Compound, Case, Method, Remark, Reaction energy from the separated reactants to the adsorbed products [eV], Energy required to desorb the gaseous product [eV]
"a-Si₂N₂O with NH₂, OH and NH surface densities of 1.7, 3.4 and 3.4 nm⁻²", "reaction N-H* + SiCl4 → N-SiCl3* + HCl, 1.18 nm² cell", r2SCAN+rVV10, not checked against measurements; its edge-sharing tetrahedra may be unusually reactive; one patch of a glass that a learned potential made; the adsorbed by-product has given its proton to another atom; the slab has a lower form, -0.96, 0.85